DFT results

Compound & Symmetry & Functional & Remark & Excess enthalpy over a mechanical mixture of P-31m PbSb$_2$O$_6$ and P-31m PbAs$_2$O$_6$ [meV per atom] \\
\hline
PbSbAsO$_6$ & P312, no. 149 & r2SCAN & doubtful: it includes the strain energy of another functional's geometry & 14.15 \\